DFT results

With DFT-r2SCAN, we obtain for Sc$_3$AlB (No. 221) a bulk modulus B$_0$ of 83 GPa.
With DFT-r2SCAN, we obtain for PbHfV$_2$O$_8$ (No. 2) a G of 44 GPa and a Young's modulus E of 116 GPa.
Calculations on PbNi$_2$V$_2$O$_8$ (No. 110) with r2SCAN+U yield a net spin moment of 0.00 μ_B/atom.
With r2SCAN+rVV10, we obtain for Zr$_3$W$_3$Sb$_4$Te$_{10}$ (No. 160) a formation enthalpy of -0.36 eV atom⁻¹.
With DFT-HSE06, we obtain for Hg$_2$CdZnS$_4$ (No. 121) a computed electronic band gap of 1.40 eV.
With DFT-HSE06, we obtain for CsFeAl$_2$F$_9$ (No. 15) a computed smallest direct band-gap energy E$_g$,dir of 4.51 eV.
Calculations on Pd$_2$HfS$_4$ (No. 88) with DFT-r2SCAN yield a net spin moment of 0.00 μ_B/atom.
Calculations on B$_5$As$_4$P (No. 82) with DFT-r2SCAN yield a G of 144 GPa and a Young's modulus E of 325 GPa.
With DFT-r2SCAN, we obtain for Li$_4$Zr$_3$S$_8$ (No. 166) a clamped-ion dielectric permittivity ε(∞) of 6.36, a lowest optical phonon frequency at Γ of 57 1/cm, an ω$_{max}$(Γ) with LO–TO splitting of 486 1/cm, a lowest IR-active phonon frequency of 62 1/cm and a zero-frequency birefringence of 3.60.
With r2SCAN+rVV10, we obtain for Sc$_3$Se$_4$ (No. 12) a mass per unit volume of 4.74 g/cc, a formation energy with respect to competing phases of -11 meV per atom, a cohesion energy of 5.33 eV atom⁻¹ and a density of states at the Fermi energy of 0.33 per eV per atom.
Calculations on HgZnGeTe$_4$ (No. 82) (temperature: 600, bands: hse06, carriers: electrons, doping: 19) with phonons at Γ and the response to a field (r2SCAN+rVV10) yield a low-frequency dielectric constant used as input to AMSET of 13.9 and an effective polar optical phonon energy of 12 meV.
With DFT-r2SCAN, we obtain for Li2ZnS2 (P3m1) a computed smallest direct band-gap energy E$_g$,dir of 2.75 eV.
With r2SCAN+rVV10, we obtain for Zn$_3$CoS$_4$ (No. 215) (temperature: 300) a four-phonon (4ph) share of scattering among the phonons responsible for heat transport at room temperature from the Peierls–Boltzmann equation in r2SCAN of 25.4 % and a Λ at κ$_{cum}$/κ$_L$ = 0.5 (r2SCAN phonon BTE, 300 K) of 458.4 nm.
Calculations on La3Os (Pnma) with DFT-r2SCAN yield a net spin moment of 0.00 μ_B/atom.
With the bands' velocities (r2SCAN, with PBEsol's spin-orbit correction), we obtain for LuPd$_2$Cu$_2$ (No. 65) (spin-orbit: if heavy) a ħω_p (r2SCAN, incl. any SOC correction) of 4.23 eV.
With DFT-r2SCAN, we obtain for CH$_3$NH$_3$Na$_2$InSi(BF$_4$)$_2$F$_6$ (No. 1) a G of 3 GPa and a Young's modulus E of 8 GPa.